gas-phase dissociative electron attachment e⁻ + GeMe3(OAc) → GeMe2(OAc) + CH3⁻ by PBE0-D3(BJ)//ωB97X-D3(BJ) (remark: not checked against measurements) -> thermodynamic energy threshold E_thr at 0 K 3.46 eV
W(CO)4⁻ + CO⁺ ion-pair channel of gas-phase W(CO)5 under electron impact by r2SCAN-D4//ωB97X-D3(BJ) (remark: not checked against measurements) -> thermodynamic energy threshold E_thr at 0 K 13.75 eV
the gas-phase dissociative ionization e⁻ + SiH2(CO) → SiH(CO)⁺ + H + 2 e⁻ by B2GP-PLYP-D3(BJ)//ωB97X-D3(BJ) (remark: not checked against measurements) -> thermodynamic energy threshold E_thr at 0 K 10.94 eV
formation of the HfCl2I⁺/Cl⁻ ion pair in electron collisions with free HfCl3I molecules by B2GP-PLYP-D3(BJ)//ωB97X-D3(BJ) (remark: not checked against measurements) -> thermodynamic energy threshold E_thr at 0 K 9.29 eV